Simulation summary

gas-phase dissociative electron attachment e⁻ + Rh(C5Me5) → Rh + C5Me5⁻ by B2GP-PLYP-D3(BJ)//ωB97X-D3(BJ) (remark: not checked against measurements; a ground state's spin is unsure; an atom's spin-orbit lowering may be too small) → thermochemical threshold energy at 0 K 1.79 eV
the gas-phase dissociative ionization e⁻ + SnMe3(vinyl) → SnMe3⁺ + C2H3 + 2 e⁻ by PBE0-D3(BJ)//ωB97X-D3(BJ) (remark: not checked against measurements) → thermochemical threshold energy at 0 K 9.49 eV
e + InH(NH2) → NH2 + InH+ + 2e (dissociative ionization, gas phase) by CCSD(T)//ωB97X-D3(BJ) (remark: not checked against measurements) → thermochemical threshold energy at 0 K 9.64 eV
gas-phase dissociative ionization e⁻ + n-C3F7I → CF3CF2CFI⁺ + F + 2 e⁻, parent molecule: heptafluoro-1-iodopropane by PBE0-D3(BJ)//ωB97X-D3(BJ) → thermochemical threshold energy at 0 K 13.21 eV